compound, symmetry, case, theory, remark, result
ordered Ga0.75Al0.25Sb0.25As0.75, Amm2, -, DFT-PBEsol, -, formation energy -0.2 eV atom⁻¹
Cu2HgI4, P-42m, "neutral Hg-on-I antisite, 28-atom cell, μ_i = μ_i(pure element)", BLYP, doubtful: it includes the strain energy of another functional's geometry, formation enthalpy 1.8 eV
SnSi5C6, R3, -, SevenNet-0+D3(BJ) (machine-learned potential), -, arithmetic mean of the Voigt and Reuss shear moduli 115.1 GPa; E_VRH 292.8 GPa; single-crystal elastic constant C11 393.6 GPa; single-crystal elastic constant C12 164.8 GPa; single-crystal elastic constant C13 105.5 GPa; single-crystal elastic constant C33 392.3 GPa
La2SbSe, R-3m, "(11-20) surface, 6.6 Å film", DFT-r2SCAN, -, surface energy 1.0 J/m^2
HfSnS2, R-3m, "neutral vacant Sn site, 36-atom cell, μ_i = μ_i(pure element)", DFT-r2SCAN, doubtful: it includes the strain energy of another functional's geometry, formation enthalpy -0.2 eV
BaTiV2O8, C2/m, -, DFT-HSE06, -, calculated electronic band gap 3.9 eV
Ta4W5, P-3m1, "(10-10) surface, 3.9 Å thick", PET-OMAD-S (machine-learned potential), -, surface energy 3.3 J/m^2
Ca4RhAu3, R-3m, "(10-10) surface, 4.3 Å thick", DFT-r2SCAN, -, surface energy 0.8 J/m^2